formula & symmetry & system & method & remark & result \\
\hline
La2Sc4As2S & Cm, #8 & - & r2SCAN meta-GGA & - & DOS within ~0.4 eV of E_F 0.909 states/eV per atom; Hill-averaged shear modulus G_H 32.27 GPa; E_VRH 81.52 GPa; energy relative to the composition-weighted average of Sc6As2S and La6As2S in their C2/m forms 85.58 meV/atom; ν_H 0.263; longitudinal acoustic velocity (polycrystalline average) 4.538 km s⁻¹ \\
Ga2Al4N3As3 & P3m1, #156 & substitutional Si impurity at the As site (next to 1 Al and 3 Ga), site fraction 1/9 & r2SCAN meta-GGA & - & DOS within ~0.4 eV of E_F 0.093 states/eV per atom \\
Mg5PtZn4 & P4/mmm & Al substituting for Mg (next to 6 Mg and 8 Zn), 1 in 20 & r2SCAN meta-GGA & doubtful & DOS within ~0.4 eV of E_F 0.273 states/eV per atom \\
Ba4CuPt7 & P2/m, #10 & well-separated dopants & HSE06 hybrid DFT & - & DOS within ~0.4 eV of E_F 0.363 states/eV per atom \\
C16 Al2Cu & - & substitutional Nb impurity at the Cu site, doped with 12.5% niobium & r2SCAN meta-GGA & - & DOS within ~0.4 eV of E_F 0.363 states/eV per atom \\
Mg4YCu & Cmmm & Al substituting for Mg (site 6 of 6), 1 in 32 & r2SCAN+rVV10 & - & DOS within ~0.4 eV of E_F 0.492 states/eV per atom \\
Pd5SnGe & P4/mmm, #123 & - & HSE06 hybrid DFT & - & DOS within ~0.4 eV of E_F 0.164 states/eV per atom \\
SnTe & Fmmm, #69 & - & r2SCAN+rVV10 & - & DOS within ~0.4 eV of E_F 0.245 states/eV per atom \\